{"formula": "gas-phase reaction Ru(CH2CHCHCH2)(CO)3 → Ru(CH2CHCHCH2)(CO)2 + CO", "xc": "a collision-limit estimate on ωB97M-V//PBE0-D3(BJ) with Lindemann falloff", "remark": "not checked against measurements", "decadic logarithm of the maximum rate coefficient in s⁻¹ at 300 °C in 100 Pa of N2": 3.8}
{"formula": "α-cristobalite SiO2(101) with 4.9 single silanols per nm²", "case": "N atom (in C6H18HfN3; bonded to 2 C and Hf; one of 2 alike) of the adsorbed product of the step O-Hf(NEtMe)3* + NH3 → O-Hf(NH2)(NEtMe)2* + HNEtMe (earlier: Hf(NEtMe)4 binds at O-H and loses NEtMe as HNEtMe), coverage 0.61 per nm²", "xc": "r2SCAN+rVV10", "remark": "the product may have lower forms", "length of the shortest nitrogen–carbon bond [angstrom]": 1.45, "distance from N to its farthest bonded C neighbor [angstrom]": 1.46, "length of the N–Hf bond [angstrom]": 2.01, "vertical offset Δz from the highest non-H atom of the pre-adsorption surface [angstrom]": 2.6}